First-principles data

InCrO3 in Pnma, (100) surface, 10.7 Å film by HSE06 (remark: not the ground state) → theoretical E_gap 2.24 eV
Co2PtAl3, (110) film, about 8 Å thick (on the ordered crystal's own axes), with Ru for the outermost Al by HISS → theoretical E_gap 0.00 eV
Sr3Ca4 in I4/mmm, (101) surface, 9.0 Å film by r2SCAN+rVV10 → theoretical E_gap 0.00 eV
K2NiF4-type Ca2SiO4 in I4/mmm by SG4 → theoretical E_gap 4.28 eV
BaLa5Sb6 in C2/m, (010) surface, 6.9 Å film by HSE06 → theoretical E_gap 0.00 eV
HgZnCdSSe2 in P1 by r2SCAN+SOC → theoretical E_gap 0.66 eV
Ti5Cu3 in Im-3m by HSE06 → theoretical E_gap 0.00 eV
Fe2Co3Ge in P-3m1, (10-10) surface, 10.3 Å film by HISS → theoretical E_gap 0.00 eV